r2SCAN gives ZnHgMgSe3 in P3m1 (-2% biaxial strain in the (11-20) plane) (remark: without LO-TO splitting) a top optical phonon of 303 cm-1. rMS-RPBEl gives PbNi2Pt in I-4m2 (on the lattice of PtNi2Ga) a density of states within about 0.2 eV of the Fermi level of 0.502 states/eV per atom, a mean Fermi velocity of 5.038 10⁵ m/s and a largest spin moment on one atom of 0.000 μB. sX-LDA predicts that Ga3La2Ca in P4/mmm has a calculated band gap of 0.00 eV. HSE06 predicts that HfPd5 in Cmmm (on the lattice of TiPd5) (remark: without LO-TO splitting) has a top optical phonon of 225 cm-1.